Calculated properties

Na$_{2}$Ta$_{2}$O$_{5}$ [No. 131] by r²SCAN => width of the transparency window above the lowest plasmon 2.38 eV, spectral bandwidth of optical hyperbolicity 0.70 eV, C*$_{ab}$ 54, L* colour parameter 49, red–green coordinate a* 38, colour coordinate b* 38
IrSnAs [No. 31] by r2SCAN+rVV10 => density 11.15 g cm⁻³, formation energy ΔE$_{cp}$ relative to the most competing phases 77 meV/atom, atomisation energy per atom 5.07 eV atom⁻¹
SrBiI [No. 129], wavelength: 633, thickness: 10 by GGA-PBE => lowest of the three principal plasma energies 0.42 eV, width of the transparency window above the lowest plasmon 0.00 eV, reflectance at 633 nm 60 %, Q$_{LSP}$ (−ε′/ε″) at 633 nm 0.00, L* colour parameter 65, red–green coordinate a* 28
ZnTi(BO3)2 [R-3] by r²SCAN => net spin moment 0.00 μB/atom
Ba$_{2}$N$_{2}$Te [No. 12] by r2SCAN+D3, from the optical spectrum => ħω_p (Drude) 2.13 eV
indium selenide chloride [No. 160] by HSE06+D3 => theoretical band gap 2.45 eV
Cs$_{2}$CdTiSe$_{4}$ [No. 70] by an optimally tuned hybrid with spin-orbit coupling => theoretical band gap 4.13 eV
L10 TiHg by GGA-PBEsol => density 11.53 g cm⁻³, density of states at the Fermi energy 1.19 per eV per atom
LiTlSb [No. 216] by r2SCAN, from the optical spectrum => ħω_p (Drude) 6.66 eV
chalcopyrite NaPN$_{2}$ by r²SCAN => density 3.17 g cm⁻³, formation energy ΔE$_{cp}$ relative to the most competing phases -210 meV/atom, atomisation energy per atom 4.31 eV atom⁻¹
Sr$_{3}$SnSe$_{2}$S$_{2}$ [No. 42] by r²SCAN => density 4.35 g cm⁻³, formation energy ΔE$_{cp}$ relative to the most competing phases 33 meV/atom, atomisation energy per atom 4.36 eV atom⁻¹
Li$_{4}$TlTe$_{3}$ [No. 123] by r²SCAN => volume per atom 26.1 Å3/atom
K$_{2}$CoCuH$_{6}$ [No. 225] by r²SCAN => net spin moment 0.00 μB/atom
ZnSb$_{2}$F$_{8}$ [No. 12] by HSE06+D3 => net spin moment 0.00 μB/atom
Y$_{2}$Ni$_{2}$Al [No. 71] by r²SCAN => density 5.73 g cm⁻³, formation energy ΔE$_{cp}$ relative to the most competing phases -11 meV/atom, atomisation energy per atom 4.75 eV atom⁻¹, density of states at the Fermi energy 0.58 per eV per atom
Na$_{6}$BiTeF [No. 63] by r²SCAN => electronic contribution to the dielectric constant 5.96, min. optical phonon freq. 48 cm^-1, wavenumber of the highest vibrational mode at the Brillouin zone center with TO–LO splitting 352 cm^-1, in-phase vibration frequency of Na and its periodic replicas 153 cm^-1
spinel Y$_{2}$ZnSe$_{4}$ by r2SCAN+rVV10 => K$_{0}$ 63 GPa, G-modulus 26 GPa, Young modulus 68 GPa
BaIr$_{2}$P$_{2}$ [No. 139] by r²SCAN => solar absorption efficiency of a flat surface 56 %, Q$_{LSP}$ (−ε′/ε″) at 532 nm 0.00, reflectance at 532 nm 36 %, visible light transmission (VLT) at 10 nm film thickness 40 %, reflectance contrast between polarisations at 532 nm 14 points, ratio of the second-largest to the largest principal plasma energy 1
MgTeCl$_{6}$ [No. 146] by r2SCAN+rVV10 => E$_{f}$ -1.31 eV atom⁻¹
molybdenum monoarsenide [No. 187] by linear response in PBEsol => dimensionless e-ph coupling constant 0.26
Cu$_{2}$ZnSiTe$_{4}$ [No. 25] by r2SCAN+rVV10 => net spin moment 0.00 μB/atom
YAu2ScO4 [P2/m] by r2SCAN+rVV10 => E$_{f}$ -2.44 eV atom⁻¹
Ba$_{3}$Si$_{2}$O$_{4}$Te$_{3}$ [No. 160] by HSE => theoretical E$_{g}$^dir 2.82 eV
SrPtSb-type BaPtAs by linear response in PBEsol => dimensionless e-ph coupling constant 0.97